First-principles data

rev-vdW-DF2//r²SCAN+rVV10 predicts that pyridine adsorbed on GaN(0001), with H on three in four of the top Ga atoms (molecular adsorbate, areal density 0.95 nm⁻²) (remark: not checked against measurements; the slab has an unscreened polarization field; at best metastable, as a reacted form is lower in r2SCAN+rVV10; a bond of the surface opens) has an adsorption energy (negative if bound) of -1.49 eV.
r²SCAN+rVV10//rev-vdW-DF2 gives Ni(dmap)2 adsorbed on Al/Ni-terminated NiAl(110) precovered with 4.9 Al(CH3) per nm² (1.64 nm² cell, dmap: 1-dimethylamino-2-propoxide) (remark: the same calculation in rev-vdW-DF2 missed its lab check on clean surfaces; the layer rearranges into a higher form than its reference, and a lower one may exist; an adsorbed state may be short-lived) an adsorption energy (negative if bound) of -1.30 eV and a change in adsorption energy from the clean surface (positive if weaker) of 1.19 eV.
rev-vdW-DF2 gives Al(CH3)2Cl* on acac-precovered Al3Sc(111) (mixed Al–Sc termination, 2.5 acac ligands/nm²) (2.03 nm² cell, acac: acetylacetonate) (remark: this method missed its lab check on clean surfaces) an adsorption energy (negative if bound) of -1.34 eV.
r²SCAN+rVV10//rev-vdW-DF2 gives Ir(acac)(CO)2 adsorbed on Ir(211) precovered with 6.6 CH3 per nm² (1.82 nm² cell, acac: acetylacetonate) (remark: the same calculation in rev-vdW-DF2 missed its lab check on clean surfaces) an adsorption energy (negative if bound) of -2.19 eV and a change in adsorption energy from the clean surface (positive if weaker) of 2.91 eV.
r²SCAN+rVV10//rev-vdW-DF2 predicts that Ru(MeCp)2 adsorbed on Ru(0001) precovered with 7.5 CO per nm² (surface cell area 1.59 nm²) (remark: the same calculation in rev-vdW-DF2 missed its lab check on clean surfaces) has an adsorption energy (negative if bound) of -2.01 eV and a change in adsorption energy from the clean surface (positive if weaker) of -0.37 eV.
RPBE-D3//r²SCAN+rVV10 gives SiH2Cl2 on F/H-terminated AlN(10-10) (one F atop every surface Al, one H atop every surface N) (molecular adsorbate, areal density 1.08 nm⁻²) (remark: not checked against measurements; at best metastable, as a reacted form is lower in r2SCAN+rVV10) an adsorption energy (negative if bound) of -0.43 eV.
HSE06-D3//r²SCAN+rVV10 predicts that Si(OEt)4 adsorbed on bare GaAs(110) (molecular adsorbate, areal density 0.74 nm⁻²) (remark: the same calculation in r2SCAN+rVV10 missed its lab check) has an adsorption energy (negative if bound) of -1.46 eV.
r²SCAN+rVV10 gives O3 adsorbed on bare rutile GeO2(110) (coverage 0.93 per nm², intact) (remark: depends on the slab's thickness) an adsorption energy (negative if bound) of -0.86 eV.
HSE06-D3//r²SCAN+rVV10 predicts that CO adsorbed on bare β-Si3N4(10-10) (coverage 0.76 per nm², intact) (remark: not checked against measurements; a bond of the surface opens) has an adsorption energy (negative if bound) of -1.54 eV.
optB88-vdW//rev-vdW-DF2 gives HCl adsorbed on Si-terminated CoSi2(111) precovered with 9.9 Cl per nm² (1.12 nm² cell) (remark: the same calculation in rev-vdW-DF2 missed its lab check on clean surfaces; the surface itself rearranges; the layer rearranges into a lower form than its reference; the layer has a lower arrangement that the search missed; may include a further rebuilding of the surface) an adsorption energy (negative if bound) of -0.29 eV and a change in adsorption energy from the clean surface (positive if weaker) of -0.03 eV.
rev-vdW-DF2 gives Al(CH3)3 adsorbed on Al-terminated Al3Ti(110) precovered with 3.6 N(CH3)2 per nm² (1.4 nm² cell) (remark: this method missed its lab check on clean surfaces; an adsorbed state may be short-lived; it may split as it lands) an adsorption energy (negative if bound) of -0.51 eV.
optB88-vdW//rev-vdW-DF2 gives bromine adatom on Si-terminated Mo3Si(110) bearing 17.7 preadsorbed Si atoms per square nanometre (surface cell area 1.35 nm²) (remark: the same calculation in rev-vdW-DF2 missed its lab check on clean surfaces; the search may have missed a lower arrangement of the layer) an adsorption energy (negative if bound) of -3.01 eV and a change in adsorption energy from the clean surface (positive if weaker) of -0.08 eV.
rev-vdW-DF2 predicts that MoH2(EtCp)2 adsorbed on Mo(110) precovered with 9.1 CO per nm² (surface cell area 1.75 nm²) (remark: this method missed its lab check on clean surfaces; an adsorbate's ring lies on the surface, and has nearly left its metal; an adsorbed state may be short-lived) has an adsorption energy (negative if bound) of -3.19 eV.
ωB97M-V//r²SCAN+rVV10 gives Si(OEt)4 adsorbed on α-cristobalite SiO2(101) with 4.9 F per nm² (coverage 0.61 per nm², intact) (remark: not checked against measurements) an adsorption energy (negative if bound) of -0.77 eV.
rev-vdW-DF2//r²SCAN+rVV10 predicts that MeOH adsorbed on hydroxylated monoclinic ZrO2(-111), with 2.3 terminal OH, 2.3 bridging OH and 2.3 H2O per nm² (molecular adsorbate, areal density 0.75 nm⁻²) (remark: not checked against measurements) has an adsorption energy (negative if bound) of -1.02 eV.
RPBE//rev-vdW-DF2 gives Rh(CH2CHCH2)(CO)2 on CH2CHCH2/Rh(211) at a precoverage of 1.9 CH2CHCH2/nm² (surface cell area 1.07 nm²) (remark: the same calculation in rev-vdW-DF2 missed its lab check on clean surfaces; the layer rearranges into a higher form than its reference, and a lower one may exist) an adsorption energy (negative if bound) of -0.94 eV and a change in adsorption energy from the clean surface (positive if weaker) of 1.36 eV.
RPBE-D3//r²SCAN+rVV10 predicts that acetylacetone (enol) adsorbed on bare tetragonal SrTiO3(001), TiO2-ended (molecular adsorbate, areal density 0.83 nm⁻²) (remark: the real surface's reconstruction is left out; at best metastable, as a reacted form is lower in r2SCAN+rVV10) has an adsorption energy (negative if bound) of -1.10 eV.
optB88-vdW//rev-vdW-DF2 predicts that adsorbed cyclo-CH(SiI3)CHCHCHCH on the Si-terminated (210) surface of HfSi (indexed with b < c < a) (remark: the same calculation in rev-vdW-DF2 missed its lab check) has an adsorption energy (negative if bound) of -2.69 eV and a formation energy (against HI(g), SiH4(g), CH4(g) and H2(g)) of 1.03 eV.
ωB97M-V//r²SCAN+rVV10 gives XeF2 adsorbed on bare rutile TiO2(110) (coverage 0.87 per nm², intact) (remark: not checked against measurements; depends on the slab's thickness; at best metastable, as a reacted form is lower in r2SCAN+rVV10) an adsorption energy (negative if bound) of -1.01 eV.
r²SCAN+rVV10//rev-vdW-DF2 predicts that WOCl3 adsorbed on Si-terminated tetragonal WSi2(112) precovered with 14.5 Si per nm² (1.24 nm² cell) (remark: the same calculation in rev-vdW-DF2 missed its lab check on clean surfaces; the surface itself rearranges; the layer rearranges into a lower form than its reference; the search may have missed a lower arrangement of the layer) has an adsorption energy (negative if bound) of -2.84 eV.
r²SCAN+rVV10//rev-vdW-DF2 predicts that Ru(Me-amd)2(CO)2 adsorbed on Ru/Si-terminated CsCl-type RuSi(110) (Me-amd: N,N'-dimethylacetamidinate) (remark: the same calculation in rev-vdW-DF2 missed its lab check) has an adsorption energy (negative if bound) of -1.52 eV.
rev-vdW-DF2 predicts that SiH3N(CH3)2 adsorbed on Si-terminated TaSi2(10-12) precovered with 11.8 Si per nm² (1.53 nm² cell) (remark: this method missed its lab check on clean surfaces) has an adsorption energy (negative if bound) of -1.08 eV.
r²SCAN+rVV10 predicts that clean InP(110) with adsorbed Si2H6 (molecular adsorbate, areal density 0.68 nm⁻²) (remark: this method missed its lab check) has an adsorption energy (negative if bound) of -0.63 eV.
RPBE//rev-vdW-DF2 predicts that Ru(dmbd)(CO)3 adsorbed on Al-terminated RuAl(100) precovered with 1.9 CH3CH(CH2)CH3 per nm² (1.61 nm² cell, dmbd: 2,3-dimethylbutadiene) (remark: the same calculation in rev-vdW-DF2 missed its lab check on clean surfaces) has an adsorption energy (negative if bound) of 0.42 eV and a change in adsorption energy from the clean surface (positive if weaker) of 0.17 eV.
RPBE//rev-vdW-DF2 predicts that HCN* on Al-terminated θ-CuAl2(001) with 8.2 N* per nm² already present (surface cell area 1.46 nm²) (remark: the same calculation in rev-vdW-DF2 missed its lab check on clean surfaces; the surface itself rearranges; the layer rearranges into a higher form than its reference, and a lower one may exist; the layer has a lower arrangement that the search missed; the search may have missed a lower arrangement of the layer; may include a further rebuilding of the surface) has an adsorption energy (negative if bound) of -1.44 eV and a change in adsorption energy from the clean surface (positive if weaker) of -0.34 eV.
rev-vdW-DF2 predicts that MoOI3(ads) on the mixed Mo–Si termination of tetragonal MoSi2(110) (remark: this method missed its lab check) has an adsorption energy (negative if bound) of -5.51 eV and a formation energy (against Mo(s), HI(g), H2O(g) and H2(g)) of -6.25 eV.
RPBE//rev-vdW-DF2 predicts that AlF adsorbed on Al-terminated D023-ZrAl3(110) (remark: the same calculation in rev-vdW-DF2 missed its lab check) has an adsorption energy (negative if bound) of -1.51 eV and a formation energy (against Al(s), HF(g) and H2(g)) of -1.45 eV.
ωB97M-V//r²SCAN+rVV10 gives SiH2(NHtBu)2 adsorbed on Si(100)-(2×1), with one NH2 and one H on each dimer, and every NH2 on the same side of the row (coverage 0.42 per nm², intact) (remark: not checked against measurements) an adsorption energy (negative if bound) of -0.73 eV.
HSE06-D3//r²SCAN+rVV10 gives AlEt3 adsorbed on hydroxylated monoclinic HfO2(001), with 7.6 bridging OH per nm² (molecular adsorbate, areal density 0.95 nm⁻²) (remark: not checked against measurements; counts from the monomer, though the vapour can be largely dimers) an adsorption energy (negative if bound) of -2.10 eV.